Simulation summary

1. 4H-SiC, substitutional platinum on the silicon site, 4H polytype, charge -2, spin 1, on the hexagonal site of Si, about C3v symmetry, nucleus: C with 3 Si at 1.82 to 1.83 Å and 1 Pt at 2.09 Å, 2.09 Å from the atom with the most spin, mean of 3 alike: r²SCAN on HSE06 geometries (remark: the ground state is unsure) Voronoi spin population of the atom 0.213 electrons
2. GaAs, substitutional silicon on the gallium site adjacent to substitutional nitrogen on the arsenic site, charge 0, spin 1/2, about Cs symmetry, nucleus: Ga with 1 N at 2.16 Å and 3 As at 2.50 to 2.51 Å, 3.34 Å from the atom with the most spin, mean of 2 alike: PBEsol on HSE06 geometries (remark: this charge is never the stable one; probably depends on the cell's size) Voronoi spin population of the atom 0.057 electrons
3. HfO₂ in Pca2₁, No. 29, substitutional lutetium on the hafnium site, charge +1, spin 1, about C1 symmetry, nucleus: Hf with 7 O at 2.05 to 2.21 Å, 2.16 Å from the atom with the most spin: r²SCAN on HSE06 geometries (remark: a lower, rearranged state exists; the electron may be partly the host's own) Voronoi spin population of the atom -0.016 electrons
4. ordered Hf₀.₅Zr₀.₅O₂ in Pc, No. 7, substitutional nitrogen on the oxygen site adjacent to substitutional carbon on the oxygen site, polar orthorhombic phase, Hf and Zr in alternate (001) planes, charge 0, spin 1/2, on the O site with 2 Hf and 2 Zr at a mean 2.19 Å and the O site with 2 Hf and 2 Zr at a mean 2.19 Å, about C1 symmetry, nucleus: Hf with 6 O at 2.03 to 2.39 Å and 1 C at 2.60 Å, 2.6 Å from the atom with the most spin: DD-PBE0 on HSE06 geometries Voronoi spin population of the atom 0.048 electrons
5. α-quartz SiO₂ in P3₂21, No. 154, sodium interstitial defect adjacent to substitutional gallium on the silicon site, charge +1, spin 1/2, about C1 symmetry, nucleus: Si with 4 O at 1.60 to 1.62 Å, 3.68 Å from the atom with the most spin: DD-PBE0 on HSE06 geometries (remark: HSE06, which gave the structure, may spread the hole too far) Voronoi spin population of the atom 0.000 electrons
6. GaP, substitutional platinum on the gallium site, charge +1, spin 1, about Cs symmetry, nucleus: P with 1 Pt at 2.34 Å and 3 Ga at 2.38 to 2.39 Å, 2.34 Å from the atom with the most spin: HSE (remark: the ground state is unsure) Voronoi spin population of the atom 0.280 electrons, s-orbital spin population in the atom's PAW sphere 0.013 electrons, integrated p spin density inside the atomic PAW sphere 0.143 electrons, d-projected spin magnetization within the atom's PAW sphere 0.004 electrons
7. monoclinic ZrO₂, hydrogen interstitial defect adjacent to substitutional aluminum on the zirconium site, charge -1, spin 1/2, about C1 symmetry, nucleus: Zr with 7 O at 2.08 to 2.41 Å, with the most spin: HSE (remark: this charge is never the stable one) Voronoi spin population of the atom 0.358 electrons, s-orbital spin population in the atom's PAW sphere 0.029 electrons, d-projected spin magnetization within the atom's PAW sphere 0.269 electrons
8. β-Ga₂O₃, substitutional sulfur on the oxygen site adjacent to substitutional iron on the gallium site, charge +2, spin 5/2, on the O site with 3 Ga at a mean 1.91 Å and the Ga site with 6 O at a mean 2.00 Å, about C1 symmetry, nucleus: Fe with 5 O at 1.94 to 2.10 Å and 1 S at 2.63 Å, part of the defect and with the most spin: HSE Voronoi spin population of the atom 4.256 electrons, s-orbital spin population in the atom's PAW sphere 0.014 electrons, integrated p spin density inside the atomic PAW sphere 0.026 electrons, d-projected spin magnetization within the atom's PAW sphere 4.171 electrons
9. C-type Y₂O₃, substitutional chlorine on the oxygen site, charge -1, spin 1, about C1 symmetry, nucleus: Y with 6 O at 2.23 to 2.36 Å, 5.45 Å from the atom with the most spin: r²SCAN on HSE06 geometries Voronoi spin population of the atom 0.116 electrons
10. beta-Si₃N₄, substitutional hafnium on the silicon site adjacent to substitutional hafnium on the silicon site, charge -1, spin 1/2, about C1 symmetry, nucleus: Si with 4 N at 1.67 to 1.77 Å, 3.07 Å from the atom with the most spin: DD-PBE0 on HSE06 geometries Voronoi spin population of the atom 0.009 electrons
11. Ge, arsenic–vacancy pair, at the measured lattice, charge -2, spin 1/2, about Cs symmetry, nucleus: Ge with 4 Ge at 2.45 to 2.46 Å, 4.31 Å from the atom with the most spin, mean of 2 alike: PBEsol on HSE06 geometries (remark: probably depends on the cell's size; sensitive to the k-mesh) Voronoi spin population of the atom 0.015 electrons
12. rutile SnO₂, substitutional copper on the tin site, charge 0, spin 3/2, about C2v symmetry, nucleus: Sn with 6 O at 2.05 to 2.09 Å, 3.15 Å from the atom with the most spin, mean of 2 alike: PBEsol on HSE06 geometries (remark: the ground state is unsure) Voronoi spin population of the atom 0.000 electrons
13. Si, antimony on a lattice site adjacent to gold on a lattice site, charge 0, spin 1, about C3v symmetry, nucleus: Si with 3 Si at 2.31 to 2.35 Å and 1 Au at 2.39 Å, 2.39 Å from the atom with the most spin, mean of 3 alike: DD-PBE0 on HSE06 geometries (remark: the ground state is unsure) Voronoi spin population of the atom 0.238 electrons
14. MgO in Fm-3m, Na on Mg's site next to Ti on Mg's site, charge -1, spin 1, about C2v symmetry, nucleus: Ti with 6 O at 2.13 to 2.20 Å, part of the defect and with the most spin: r²SCAN on HSE06 geometries Voronoi spin population of the atom 1.667 electrons
15. hexagonal La₂O₃ in P-3m1, No. 164, substitutional yttrium on the lanthanum site, charge +1, spin 1/2, about C1 symmetry, nucleus: La with 7 O at 2.32 to 2.78 Å, 2.78 Å from the atom with the most spin: HSE Voronoi spin population of the atom -0.003 electrons, d-projected spin magnetization within the atom's PAW sphere -0.002 electrons
16. zircon-type HfSiO₄, substitutional scandium on the hafnium site, charge +1, spin 1, about C1 symmetry, nucleus: Si with 4 O at 1.60 to 1.71 Å, 1.71 Å from the atom with the most spin: DD-PBE0 on HSE06 geometries (remark: a lower, rearranged state exists) Voronoi spin population of the atom -0.012 electrons
17. cubic BN, vacancy on the boron sublattice adjacent to substitutional carbon on the nitrogen site, charge 0, spin 1, about C3v symmetry, nucleus: B with 4 N at 1.53 to 1.58 Å, 1.53 Å from the atom with the most spin, mean of 6 alike: HSE Voronoi spin population of the atom -0.004 electrons, s-orbital spin population in the atom's PAW sphere -0.003 electrons, integrated p spin density inside the atomic PAW sphere -0.009 electrons
18. tetragonal SrTiO3 in I4/mcm, Tc on Ti's site, charge 0, spin 3/2, about C1 symmetry, nucleus: Tc with 6 O at 1.97 to 2.00 Å, part of the defect and with the most spin: HSE (remark: some of the distortion may be the host's own) Voronoi spin population of the atom 2.216 electrons, s-orbital spin population in the atom's PAW sphere 0.009 electrons, integrated p spin density inside the atomic PAW sphere 0.006 electrons, d-projected spin magnetization within the atom's PAW sphere 2.136 electrons, f-orbital spin population in the atom's PAW sphere 0.002 electrons
19. zincblende Si₀.₅Ge₀.₅, substitutional cobalt on the silicon site, an ordered alloy, charge 0, spin 1/2, about C3v symmetry, nucleus: Co with 4 Ge at 2.35 to 2.40 Å, part of the defect and with the most spin: HSE (remark: may be spin-contaminated) Voronoi spin population of the atom 2.092 electrons, s-orbital spin population in the atom's PAW sphere 0.017 electrons, integrated p spin density inside the atomic PAW sphere -0.001 electrons, d-projected spin magnetization within the atom's PAW sphere 2.000 electrons